DFT results

formula	space group	theory	distance between the nearest magnesium and silicon atoms [Å]
Mg2Si	P4/nmm	DFT-r2SCAN	2.67